Simulation summary

zinc indium tin nitride ZnIn2SnN4 (space group Pmn2_1, #31), (110) facet
functional: r2SCAN+rVV10
IP: 5.54 eV

indium niobium oxide InNbO3 (space group R-3, #148), (0001) facet
functional: DFT-r2SCAN
IP: 4.64 eV

zinc tin oxide ZnSnO2 (space group P2_1/c, #14), (100) facet
functional: DFT-r2SCAN
IP: 5.62 eV

(1-10)-oriented CsW2NO2F14 surface (space group P-1, #2)
functional: r2SCAN+rVV10
IP: 9.43 eV

Rb2Mo3O10 (rubidium trimolybdate) (space group C2/c, #15), (110) facet
functional: DFT-r2SCAN
IP: 7.13 eV

ZnBeTe2 (space group P-4m2), (112) surface
functional: r2SCAN+rVV10
IP: 5.45 eV

Ag2Mg5Cd3I18 (space group P321), (0001) surface
functional: r2SCAN+rVV10
IP: 6.50 eV

(100)-oriented Pt2P2S3 surface (space group C2/c, #15)
functional: DFT-r2SCAN
IP: 6.06 eV

(110)-oriented MgSi5P2 surface (space group P-4m2, #115)
functional: r2SCAN+rVV10
IP: 4.92 eV

GeSiO4 (space group Cmmm), (010) surface
functional: DFT-r2SCAN
IP: 8.02 eV

C12H10 (biphenyl) (space group P2_1/c, #14), (001) facet
functional: r2SCAN+rVV10
IP: 5.26 eV

(107)-oriented Zn3Ca2Ba2As3F5 surface (space group P4/nmm, #129)
functional: DFT-r2SCAN
IP: 3.10 eV

RbRu(CN)3 (space group Fm-3m), (100) surface
functional: r2SCAN+rVV10
IP: 5.24 eV

Pd2S3 (space group Pmmn), (001) surface
functional: r2SCAN+rVV10
IP: 5.11 eV

(101)-oriented Be2SiS4 surface (space group I-42m, #121)
functional: DFT-r2SCAN
IP: 6.62 eV

sodium aluminum bismuth antimonide NaAlBiSb3 (space group Pnma, #62), (001) facet
functional: r2SCAN+rVV10
IP: 4.20 eV

FeO2 (space group P42/mnm), (110) surface
functional: DFT-r2SCAN
IP: 7.61 eV

(110)-oriented V5Se2S6 surface (space group C2/m, #12)
functional: DFT-r2SCAN
IP: 5.31 eV

(110)-oriented Ag3Ge2Si3P6 surface (space group I-43m, #217)
functional: DFT-r2SCAN
IP: 5.26 eV

CsAlSeS (space group Cc), (010) surface
functional: DFT-r2SCAN
IP: 4.70 eV

(0001)-oriented rhombohedral boron monosulfide surface
functional: r2SCAN+rVV10
IP: 5.67 eV

zinc nickel oxide ZnNi3O7 (space group R-3, #148), (0001) facet, non-spin-polarized
functional: DFT-r2SCAN
IP: 7.56 eV

Cs2ZnPb intermetallic (space group Cmcm, #63), (100) facet
functional: DFT-r2SCAN
IP: 1.49 eV

sodium thallium gallium telluride NaTlGa2Te3 (space group C2/m, #12), (10-1) facet
functional: r2SCAN+rVV10
IP: 4.66 eV